Simulation summary

cuprite Cu2O (111) surface, 7.3 Å thick film / PBE+U+D3(BJ) (remark: doubtful: it includes the strain energy of another functional's geometry) / surface energy γ 1.32 J m-2
Ti2C (space group Fd-3m), (001) surface, 6.5 Å film / DFT-PBE / surface energy γ 1.94 J m-2
zincblende CdO (110) surface, 10.9 Å thick film / DFT-PBEsol (remark: doubtful: it includes the strain energy of another functional's geometry) / surface energy γ 0.76 J m-2; vs observed: CdO (Fm-3m): mean surface energy 0.5 J/m² (rough surface enthalpy from heat of dissolution of powder, heat of solution calorimetry)
orthorhombic ordered Hf0.5Ti0.5Si2 (110) surface (space group No. 22), 8.5 Å thick film / DFT-PBEsol (remark: doubtful: it includes the strain energy of another functional's geometry) / surface energy γ 2.39 J m-2